Calculated properties

LaO2 (Fm-3m) was studied in DFT (PBE), where its maximum local magnetic moment equals 0.49 μB, its J_s equals 0.24 T, its absolute DOS spin polarization at E_F equals 100 % and its energy gain of the FM state over the most stable alternative spin configuration equals 48 meV per magnetic atom.